Computed values

Zn3BeSeTe3(010) surface [Cm, No. 8], 8.3 Å film by SevenNet-l3i5 (machine-learned potential) → surface energy per unit area 0.2 J/m2
Zn4PtHf5 [P4/mmm, No. 123] by hybrid DFT (HSE06) → calculated E_gap 0.0 eV